crystal  space group  system  method  remark  result
tetragonal ZnCu$_2$Cl$_4$  I$\bar{4}$2m  -  PET-OMat-S (machine-learned potential)  -  lowest optical phonon at the zone centre (negative if imaginary) 43.75 cm⁻¹
CsPtF6  R-3m  -  r2SCAN+SOC  -  theoretical band gap 0.00 eV
monoclinic NbBiBa$_2$O$_6$  C2/m  -  mBEEF  doubtful: it includes the strain energy of another functional's geometry  formation energy -2.71 eV per atom
tetragonal RhFe$_2$Zr$_3$  P4/mmm  (110) slab, 9.0-Å-thick slab  DFT (r2SCAN)  -  surface energy 1.85 J/m²
Cu2Zn3  Fdd2  -  BEEF-vdW  -  density of states within about 0.2 eV of the Fermi level 0.225 states/eV per atom
orthorhombic MnCuYTe$_3$  Cmcm  -  hybrid DFT (HSE06)  doubtful: it includes the strain energy of another functional's geometry  formation energy -0.92 eV per atom
Y2Cu2Ga  C2/c  (100) surface, 9.1 Å film  hybrid DFT (HSE06)  -  theoretical band gap 0.00 eV
tetragonal Au$_4$PtY$_5$  P4/mmm  (101) slab, 6.9-Å-thick slab  HSE12s  -  theoretical band gap 0.00 eV
tetragonal ZnPdSrGe$_2$  I$\bar{4}$m2  $\mathrm{He_{i}}^{0}$ center, 25-site supercell, all Δμ = 0 relative to the elemental phases  hybrid DFT (HSE06)  doubtful: it includes the strain energy of another functional's geometry  formation energy 1.74 eV
triclinic Bi$_6$As$_2$SbS$_{11}$  P1  dopants on nearby sites  DFT-PBEsol  -  shortest distance between the two Sb atoms 2.885 Å
trigonal Al$_2$YbGe$_2$  P$\bar{3}$m1  (0001) slab, 6.7-Å-thick slab  MGGAC  4f levels left out  theoretical smallest direct gap 1.552 eV
orthorhombic Mo$_2$W$_3$V$_3$  Immm  -  PET-OMAD-S (machine-learned potential)  -  volume 14.5 Å³ per atom
monoclinic ZnPdLa$_2$  P2$_1$/m  (110) slab, 10.6-Å-thick slab  DFT (r2SCAN)  -  work function 3.78 eV
SrPtZn  P-6m2  -  MACE-MPA-0 (machine-learned potential)  -  lowest optical phonon at the zone centre (negative if imaginary) 78.63 cm⁻¹
monoclinic In$_3$Pd$_2$Mg$_2$  C2/m  (110) slab, 7.8-Å-thick slab  DFT (r2SCAN)  -  density of states within about 0.2 eV of the Fermi level 0.392 states/eV per atom
orthorhombic Pt$_2$LaGe  Cmcm  -  PET-OMat-S (machine-learned potential)  -  volume 20.9 Å³ per atom
tetragonal Al$_2$SiS  I$\bar{4}$2d  $\mathrm{Sn_{Al}}$ center, 1/32 substitution  hybrid DFT (HSE06)  -  theoretical widest gap near the Fermi level 1.246 eV; theoretical gap between filled and empty levels 0.000 eV
Pd2SeS3  Pc  sheet, 1 layer  DFT (LDA)  -  theoretical smallest direct gap 1.201 eV
cubic AlCuPtTi  F$\bar{4}$3m  -  DFT (r2SCAN)  -  volume 14.3 Å³ per atom
tetragonal Cu$_3$Ag$_7$  P4mm  (110) slab, 4.0-Å-thick slab  DFT (LDA)  -  work function 4.82 eV
tetragonal Ni$_4$La$_2$P$_3$  I$\bar{4}$m2  (100) slab, 3.9-Å-thick slab  DFT (r2SCAN)  -  work function 3.78 eV
Zr4CoGa  P4/mcc  -  BEEF-vdW  -  density of states within about 0.4 eV of the Fermi level 1.291 states/eV per atom
Ti2TaMoCo8  Pmm2  Mg substituting for Ti (next to 12 Co, 2 Ta and 2 Ti), 1 in 4  r2SCAN+rVV10  doubtful  density of states within about 0.4 eV of the Fermi level 0.974 states/eV per atom; spin polarisation near the Fermi level -27.03 %; net spin moment of the cell 24.06 μB; largest spin moment on one atom 1.649 μB
monoclinic Ga$_4$N$_2$PAs  Cm  (010) slab, 7.1-Å-thick slab  DFT (LDA)  -  electron affinity 4.47 eV
MnFeCo6Ni6  P-6  -  SevenNet-0 (machine-learned potential)  -  volume 11.0 Å³ per atom
monoclinic Pt$_2$SSe$_2$Te  Pm  $\mathrm{V_{Se}}^{0}$ center (site 4 of 4), simulation box of 24 atoms  r2SCAN+D3(BJ)  -  mean outward shift of the defect site's first shell of neighbours 0.006 Å; largest shift of a host atom 0.098 Å
CsVMo2O8  P-3  Nb substituting for Mo, 1 in 6  DFT (r2SCAN)  doubtful: the run may have ended in a false, metastable or unconverged electronic or spin state  substitution energy -1.94 eV
orthorhombic RbCs$_2$I$_3$  Immm  (100) slab, 8.0-Å-thick slab  DFT-PBEsol  -  electron affinity 1.74 eV
trigonal Zn$_5$HgSe$_3$Te$_3$  P3m1  $\mathrm{Te_{i}}^{0}$ center, 36-site supercell, all Δμ = 0 relative to the elemental phases  r2SCAN+SOC  doubtful: it includes the strain energy of another functional's geometry  formation energy 2.18 eV
orthorhombic FeNbGe  Pnma  (001) slab, 10.5-Å-thick slab  hybrid DFT (HSE06)  -  net magnetic moment 0.99 μB per atom
orthorhombic Zr$_3$N$_2$  Immm  $\mathrm{V_{N}}^{0}$ center, simulation box of 35 atoms  DFT-PBEsol  -  density of states within about 0.4 eV of the Fermi level 0.483 states/eV per atom
Ti3TaIn2  P4/mmm  (110) surface, 4.6 Å film  r2SCAN+SOC  -  theoretical band gap 0.00 eV